Calculated properties

According to r2SCAN+rVV10//rev-vdW-DF2, adsorbed Ti(C<sub>2</sub>H<sub>5</sub>)Cl<sub>3</sub> on the Al-terminated γ-TiAl(110) surface (remark: the same calculation in rev-vdW-DF2 missed its lab check; the slab's lower magnetic state isn't used) has a formation energy w.r.t. Ti(s) + CH<sub>4</sub>(g) + HCl(g) + H<sub>2</sub>(g) of -4.84 eV. At the optB88-vdW//rev-vdW-DF2 level, CH<sub>2</sub>NCH<sub>2</sub> adsorbed on HfN(100) exposing both Hf and N atoms (remark: the same calculation in rev-vdW-DF2 missed its lab check; the program warned about an electronic state) shows a formation energy taking CH<sub>4</sub>(g), NH<sub>3</sub>(g) and H<sub>2</sub>(g) as reference states of 1.62 eV. At the HISS level, N_O in amorphous In-Zn oxide (In:Zn = 1:1) (O site originally coordinated by Zn (1.97 Å) and three In (2.17, 2.17, 2.22 Å), E<sub>F</sub> at the CBM, referenced to ½N<sub>2</sub> and ½O<sub>2</sub>) (remark: a learned potential made the glass; not checked against measurements, and a related check on crystals missed; one site in one model) shows an energy required to form the defect in charge state +1 of 5.99 eV and an energy required to form the defect in charge state -1 of 4.24 eV. According to optB88-vdW//rev-vdW-DF2, CHNH<sub>2</sub>* on NiSi(010) (Ni/Si termination, cell with b < a < c) (remark: the same calculation in rev-vdW-DF2 missed its lab check) has a formation energy taking CH<sub>4</sub>(g), NH<sub>3</sub>(g) and H<sub>2</sub>(g) as reference states of 0.42 eV. According to rev-vdW-DF2, AlH<sub>3</sub>F/RuAl(100) (Al-terminated) (remark: this method missed its lab check) has a formation energy referenced to solid Al and gas-phase HF and H<sub>2</sub> of -3.62 eV. According to DD-PBE0, oxygen vacancy in amorphous In–Ga–Zn–O (In:Ga:Zn = 10:1:1) (site-averaged, E<sub>F</sub> at the CBM, relative to ½O<sub>2</sub>) (remark: a learned potential made the glass; not checked against measurements; some of its traps are shallow in r2SCAN, and may ionise in a larger cell) has an energy required to form the defect in charge state 0 of 3.27 eV. According to rev-vdW-DF2, adsorbed cyclo-CCCH(O)CHCH on the (10-15) surface of ruthenium (remark: this method missed its lab check) has a formation energy taking H<sub>2</sub>O(g), CH<sub>4</sub>(g) and H<sub>2</sub>(g) as reference states of 4.98 eV. At the HISS level, a single F-for-O substitution in an amorphous oxide with cation composition In:Ga:Zn = 1:1:2 (O site, pre-defect bonds 1.79/1.85 Å to Ga and 1.94 Å to Zn, E<sub>F</sub> = E<sub>C</sub>, vs. ½F<sub>2</sub> and ½O<sub>2</sub>) (remark: a learned potential made the glass; not checked against measurements; one site in one model) shows an energy required to form the defect in charge state +1 of 0.05 eV and an energy required to form the defect in charge state -1 of 1.09 eV. According to DD-PBE0, F interstitial in amorphous In-Ga-Zn-O (In:Ga:Zn = 3:2:1) (site where it relaxes to a fluoride ion in charge state -1, F coordinated to two In atoms at 2.18 and 2.38 Å, E<sub>F</sub> at the CBM, relative to ½F<sub>2</sub>) (remark: a learned potential made the glass; not checked against measurements; one site in one model) has an energy required to form the defect in charge state -1 of -3.21 eV. At the HISS level, a Mo vacancy near the interface of h-BN on monolayer MoS2 (3.1 Å into the monolayer MoS2 from interface 2, at a site bonded to 6 S, Fermi level at the VBM of monolayer MoS2, against bcc Mo) (remark: one site in one model; not converged with the cell's size; a hybrid's energy for a metal is a doubtful reference; not checked against measurements) shows a formation energy of the -2 charge state of 10.54 eV. According to RPBE//rev-vdW-DF2, MoH(CO)2 adsorbed on Mo(110) (remark: the same calculation in rev-vdW-DF2 missed its lab check) has a formation energy w.r.t. Mo(s) + CH<sub>4</sub>(g) + H<sub>2</sub>O(g) + H<sub>2</sub>(g) of 2.40 eV. According to DD-PBE0, interstitial O in amorphous Ga2O3 (at a site where it rests at charge 0 as a peroxide ion, with O bonded to Ga at 2.07 Å, Ga at 2.08 Å, and O bonded to Ga at 1.92 Å, Ga at 1.96 Å, Fermi level at the conduction band minimum, against ½O2) (remark: a learned potential made the glass; not checked against measurements, and a related check on crystals missed; a single hole may be bound too weakly; one site in one model) has an energy required to form the defect in charge state -1 of -0.97 eV. According to r²SCAN, F_O in amorphous Ga-Zn oxide (Ga:Zn = 1:2) (O site originally coordinated by Ga (1.85 Å) and three Zn (1.97, 2.02, 2.12 Å), E<sub>F</sub> at the CBM, referenced to ½F<sub>2</sub> and ½O<sub>2</sub>) (remark: a learned potential made the glass; not checked against measurements; one site in one model) has an energy required to form the defect in charge state +1 of -0.93 eV and an energy required to form the defect in charge state -1 of -0.03 eV. At the r2SCAN+rVV10//rev-vdW-DF2 level, CH<sub>3</sub>N(CH<sub>2</sub>)CH<sub>2</sub>CH<sub>2</sub>N(CH<sub>3</sub>)CH<sub>3</sub> adsorbed on CoSi(100) exposing both Co and Si atoms (remark: the same calculation in rev-vdW-DF2 missed its lab check; the slab's lower magnetic state isn't used) shows a formation energy taking CH<sub>4</sub>(g), NH<sub>3</sub>(g) and H<sub>2</sub>(g) as reference states of 4.72 eV. According to rev-vdW-DF2, CF3 adsorbed on Pt(111) (remark: this method missed its lab check) has a formation energy taking HF(g), CH<sub>4</sub>(g) and H<sub>2</sub>(g) as reference states of 2.01 eV. At the optB88-vdW//rev-vdW-DF2 level, Mo(HBr)(NH)Br<sub>2</sub> adsorbed on the Mo/N-terminated (001) surface of β-Mo<sub>2</sub>N (remark: the same calculation in rev-vdW-DF2 missed its lab check; some starts fell apart, so it may be short-lived) shows a formation energy w.r.t. Mo(s) + HBr(g) + NH<sub>3</sub>(g) + H<sub>2</sub>(g) of -4.15 eV. At the rev-vdW-DF2 level, adsorbed cyclo[CH<sub>2</sub>CH<sub>2</sub>CH<sub>2</sub>CH<sub>2</sub>CH] on the Si-terminated PtSi(011) surface (axes b < a < c) (remark: this method missed its lab check) shows an E<sub>f</sub> (vs. CH<sub>4</sub>(g), H<sub>2</sub>(g)) of 2.58 eV. At the r2SCAN+rVV10//rev-vdW-DF2 level, CCHCHCHCC adsorbed on Ir(111) already carrying 5.8 O adatoms per square nanometre (surface cell area 1.03 nm²) (remark: the same calculation in rev-vdW-DF2 missed its lab check on clean surfaces) shows an E<sub>f</sub> (vs. CH<sub>4</sub>(g), H<sub>2</sub>(g)) of 8.01 eV and a ΔΔE_ads vs. clean surface (positive = weaker binding) of 1.08 eV. According to RPBE//rev-vdW-DF2, CH<sub>3</sub>C adsorbed on Ti<sub>5</sub>Si<sub>3</sub>(0001) exposing both Si and Ti atoms (remark: the same calculation in rev-vdW-DF2 missed its lab check; the program warned about an electronic state) has an E<sub>f</sub> (vs. CH<sub>4</sub>(g), H<sub>2</sub>(g)) of 1.52 eV. At the rev-vdW-DF2 level, atomic hydrogen on the silicon-terminated (112) face of tetragonal MoSi<sub>2</sub> precovered with chlorine at 8.1 atoms/nm² (surface cell area 1.24 nm²) (remark: this method missed its lab check on clean surfaces; the surface itself rearranges; the layer has a lower arrangement that the search missed; may include a further rebuilding of the surface) shows a ΔE<sub>f</sub> (vs. H<sub>2</sub>(g)) of -0.19 eV and a ΔΔE_ads vs. clean surface (positive = weaker binding) of 0.33 eV. At the rev-vdW-DF2 level, cyclo[CH(SiH<sub>2</sub>)CHCHCHCH] adsorbate on the Si-terminated (10-12) surface of TaSi<sub>2</sub> (remark: this method missed its lab check) shows a formation energy taking SiH<sub>4</sub>(g), CH<sub>4</sub>(g) and H<sub>2</sub>(g) as reference states of 3.94 eV. According to HSE, self-trapped holes (a peroxide at charge +2) in amorphous In-Ga-Zn oxide (In:Ga:Zn = 1:1:4) (on atoms within a few Å of an O site at the top of the valence band, originally bonded to Zn at 1.90 Å, Zn at 2.00 Å, Zn at 2.04 Å, Zn at 2.05 Å, Fermi level at the conduction band minimum, against the perfect film) (remark: a learned potential made the glass; not checked against measurements, and a related check on crystals missed; one site in one model; includes a lasting rearrangement of the glass) has an energy required to form the defect in charge state +2 of 3.23 eV. According to r2SCAN+rVV10//rev-vdW-DF2, Ta(NH2)Cp adsorbed on N-terminated ε-TaN(10-11) (remark: the same calculation in rev-vdW-DF2 missed its lab check) has a formation energy w.r.t. Ta(s) + CH<sub>4</sub>(g) + NH<sub>3</sub>(g) + H<sub>2</sub>(g) of 2.84 eV. At the r2SCAN+rVV10//rev-vdW-DF2 level, CH<sub>2</sub>C(O)CHCHCHC* on Rh(211) (remark: the same calculation in rev-vdW-DF2 missed its lab check; the slab's lower magnetic state isn't used) shows a formation energy taking CH<sub>4</sub>(g), H<sub>2</sub>O(g) and H<sub>2</sub>(g) as reference states of 5.57 eV. At the HISS level, N_O in low-density a-InGaZnO<sub>4</sub> (5.53 g/cm³) (fourfold oxygen site, In–O bonds of 2.13, 2.16, 2.22 and 2.34 Å before substitution, ε<sub>F</sub> at the CBM, ½N<sub>2</sub> and ½O<sub>2</sub> as references) (remark: a learned potential made the glass; not checked against measurements, and a related check on crystals missed; one site in one model) shows an energy required to form the defect in charge state +1 of 6.37 eV and an energy required to form the defect in charge state -1 of 3.62 eV. At the r²SCAN level, self-trapped holes (a peroxide at charge +2) in amorphous In2O3 (on atoms within a few Å of an O site at the top of the valence band, originally bonded to In at 2.06 Å, In at 2.12 Å, In at 2.35 Å, Fermi level at the conduction band minimum, against the perfect film) (remark: a learned potential made the glass; not checked against measurements, and a related check on crystals missed; one site in one model) shows an energy required to form the defect in charge state +2 of 1.40 eV. At the r2SCAN+rVV10//rev-vdW-DF2 level, adsorbed AlCl₄ on Al/Co-terminated CoAl(110) (remark: the same calculation in rev-vdW-DF2 missed its lab check; a bond is so stretched that an adsorbate may be little more than its pieces; some starts fell apart, so it may be short-lived; the slab's lower magnetic state isn't used) shows a formation energy referenced to solid Al and gas-phase HCl and H<sub>2</sub> of -7.04 eV. At the DD-PBE0 level, O_i defect in amorphous In-Zn oxide, cation ratio In:Zn = 1:5 (at a site where it rests at charge 0 as a peroxide ion, with O bonded to In at 2.16 Å, In at 2.21 Å, and O bonded to Zn at 1.97 Å, Zn at 2.00 Å, Fermi level at the conduction band minimum, against ½O2) (remark: a learned potential made the glass; not checked against measurements, and a related check on crystals missed; a single hole may be bound too weakly; one site in one model; a lower form of another sort isn't counted) shows an energy required to form the defect in charge state -1 of -0.08 eV. According to HSE06 (relaxed in HSE06), Cl_i defect in amorphous In-Ga oxide, cation ratio In:Ga = 1:1 (at a site where it rests at charge -1 as a chloride ion, with Cl bonded to In at 2.63 Å, In at 2.67 Å, Ga at 2.70 Å, Fermi level at the conduction band minimum, against ½Cl2) (remark: a learned potential made the glass; not checked against measurements; one site in one model) has an energy required to form the defect in charge state -1 of -0.82 eV. According to r²SCAN, an O vacancy near the interface of amorphous Al2O3 on amorphous InGaZnO4 (4.3 Å into the amorphous Al2O3 from interface 1, at a site bonded to 4 Al, Fermi level at the VBM of amorphous InGaZnO4, against O2 molecules) (remark: one site in one model; includes a wider rearrangement of the stack; a lower structure may be missing; not checked against measurements) has a formation energy of the +2 charge state of 0.74 eV. According to HISS, O vacancy in the vicinity of the a-InGa<sub>3</sub>Zn<sub>2</sub>O<sub>8</sub>/a-HfO<sub>2</sub> interface (at a depth of 4.2 Å in amorphous HfO<sub>2</sub> from interface 2, 3-fold coordinated by Hf, E<sub>F</sub> = E<sub>VBM</sub> of a-InGa<sub>3</sub>Zn<sub>2</sub>O<sub>8</sub>, relative to molecular O<sub>2</sub>) (remark: one site in one model; not converged with the cell's size; a lower structure may be missing; not checked against measurements) has a formation energy of the +2 charge state of -2.39 eV. At the HSE06 (relaxed in HSE06) level, F interstitial in amorphous In-Ga-Zn-O (In:Ga:Zn = 3:1:1) (site where it relaxes to a fluoride ion in charge state -1, F coordinated to two In atoms at 2.15 and 2.27 Å, E<sub>F</sub> at the CBM, relative to ½F<sub>2</sub>) (remark: a learned potential made the glass; not checked against measurements; one site in one model) shows an energy required to form the defect in charge state -1 of -3.17 eV.